First-principles data

With DFT (LDA), we obtain for AlGaNP (Cc, no. 9) (remark: doubtful) a reciprocal of the direction-averaged inverse hole effective mass of 0.421 m0.
With DFT-PBEsol, we obtain for ZrGeO4 (I41/amd, no. 141) a reciprocal of the direction-averaged inverse hole effective mass of 2.344 m0, a Hill shear modulus of 84.41 GPa, an isotropic Young's modulus in the Voigt–Reuss–Hill (VRH) scheme of 222.7 GPa, a second-order elastic constant C11 of 354.7 GPa, a second-order elastic constant C12 of 79.61 GPa and a second-order elastic constant C13 of 142.4 GPa.
With DFT-r2SCAN, we obtain for GaIn3P2Sb2 (C2, no. 5) a reciprocal of the direction-averaged inverse hole effective mass of 0.093 m0, a highest zone-center phonon frequency of the computed cell of 330.9 cm⁻¹ and a mixing energy relative to In2PSb and Ga2PSb in the I-42d structure of 8.563 meV atom⁻¹.
With DFT-PBEsol, we obtain for TiKFrCl6 (F-43m, no. 216) (remark: doubtful) a reciprocal of the direction-averaged inverse hole effective mass of 1.826 m0.
With r²SCAN+D3(BJ)-ATM, we obtain for Zn3Mg3GeO8 (C2/m, no. 12) (remark: doubtful) a reciprocal of the direction-averaged inverse hole effective mass of 0.854 m0.
With DFT-r2SCAN, we obtain for BiNaSTe (R3m, no. 160) (remark: doubtful) a reciprocal of the direction-averaged inverse hole effective mass of 0.676 m0.
With DFT-r2SCAN, we obtain for SnGaNaO4 (I-4, no. 82) a reciprocal of the direction-averaged inverse hole effective mass of 1.280 m0.
Calculations on Bi2SrS4 (R-3m, no. 166) with r²SCAN+rVV10 yield a reciprocal of the direction-averaged inverse hole effective mass of 0.934 m0.
Calculations on Ag3K3Sb2 (R-3m, no. 166) with DFT-HSE06 (remark: doubtful) yield a reciprocal of the direction-averaged inverse hole effective mass of 0.738 m0.
Calculations on PtCl3I (C2/m, no. 12) with TASK (remark: doubtful) yield a reciprocal of the direction-averaged inverse hole effective mass of 4.122 m0.
With DFT-HSE06, we obtain for CaB2O4 (Cccm, no. 66) (remark: doubtful) a reciprocal of the direction-averaged inverse hole effective mass of 1.331 m0.
Calculations on CdMg2Se2Te (Cmc21, no. 36) with DFT-r2SCAN yield a reciprocal of the direction-averaged inverse hole effective mass of 0.559 m0.
Calculations on AlSc2N3 (Pmmm, no. 47) with MGGAC yield a reciprocal of the direction-averaged inverse hole effective mass of 0.370 m0.
Calculations on Ta2PbO6 (C2/m, no. 12) with vdW-DF2 (remark: doubtful) yield a reciprocal of the direction-averaged inverse hole effective mass of 0.781 m0.
With DFT-HSE06, we obtain for Sn2Cd3BaO8 (Pm, no. 6) (remark: doubtful) a reciprocal of the direction-averaged inverse hole effective mass of 2.439 m0.
Calculations on HgZnSe2 (Cm, no. 8) with mBJ yield a reciprocal of the direction-averaged inverse hole effective mass of 0.295 m0.
With DFT (LDA), we obtain for Mg4HgCdS6 (P3m1, no. 156) a reciprocal of the direction-averaged inverse hole effective mass of 0.426 m0.
Calculations on ZnKCsSiTe4 (I222, no. 23) with DFT-r2SCAN yield a reciprocal of the direction-averaged inverse hole effective mass of 0.573 m0, a highest zone-center phonon frequency of the computed cell of 354.5 cm⁻¹ and a mixing energy relative to Cs2ZnSiTe4 and K2ZnSiTe4 in the I-42m structure of 9.919 meV atom⁻¹.
Calculations on AgCuAl2S4 (I-42m) with DFT-r2SCAN yield a reciprocal of the direction-averaged inverse hole effective mass of 0.712 m0.
With MS-PBEl, we obtain for SnBa2OS3 (Immm, no. 71) (remark: doubtful) a reciprocal of the direction-averaged inverse hole effective mass of 1.447 m0.
With DFT-r2SCAN, we obtain for BaLiSeH (P4/nmm, no. 129) a reciprocal of the direction-averaged inverse hole effective mass of 0.554 m0.
With DFT-PBEsol, we obtain for Al4BP5 (R3m, no. 160) a reciprocal of the direction-averaged inverse hole effective mass of 0.337 m0.
Calculations on ZrPtGe (F-43m) with DFT-PBEsol yield a reciprocal of the direction-averaged inverse hole effective mass of 0.394 m0.
Calculations on Zn2SrCs2Se2S2 (C2/m, no. 12) with DFT-r2SCAN yield a reciprocal of the direction-averaged inverse hole effective mass of 0.792 m0, a highest zone-center phonon frequency of the computed cell of 314.2 cm⁻¹ and a mixing energy relative to Cs2SrZn2Se4 and Cs2SrZn2S4 in the C2/m structure of -6.813 meV atom⁻¹.
With DFT-r2SCAN, we obtain for InRbO2 (R-3m, no. 166) (remark: doubtful) a reciprocal of the direction-averaged inverse hole effective mass of 1.365 m0.
With DFT-PBEsol, we obtain for CaCdF4 (I41/amd) (remark: doubtful) a reciprocal of the direction-averaged inverse hole effective mass of 2.982 m0.
With DFT (LDA), we obtain for NaLi2AcP2 (P-3m1) a reciprocal of the direction-averaged inverse hole effective mass of 0.426 m0, a Hill shear modulus of 44.80 GPa, an isotropic Young's modulus in the Voigt–Reuss–Hill (VRH) scheme of 106.6 GPa, a second-order elastic constant C11 of 119.6 GPa and a second-order elastic constant C12 of 27.23 GPa.
With AM05, we obtain for Cd3Mg2STe4 (R3m, no. 160) a reciprocal of the direction-averaged inverse hole effective mass of 0.271 m0.
With DFT-PBEsol, we obtain for Sn5Al6 (R-3c, no. 167) (remark: doubtful: the gap is so narrow that the bands may be inverted) a reciprocal of the direction-averaged inverse hole effective mass of 0.082 m0.
With DFT-r2SCAN, we obtain for CuCsC2 (P4/mmm, no. 123) (remark: doubtful) a reciprocal of the direction-averaged inverse hole effective mass of 0.946 m0.
Calculations on AuPb2I7 (P-1, no. 2) with DFT-PBEsol (remark: doubtful) yield a reciprocal of the direction-averaged inverse hole effective mass of 0.922 m0.
Calculations on InSbS4 (I-4, no. 82) with DFT-r2SCAN (remark: doubtful) yield a reciprocal of the direction-averaged inverse hole effective mass of 0.690 m0.